r2SCAN predicts that Mn2GeO6 (space group P21/c) has a largest local moment of 2.41 μ_B, a μ_0M_s of 0.00 T and an energy advantage of parallel spin alignment over the best alternative arrangement of -44.9 meV per magnetic atom.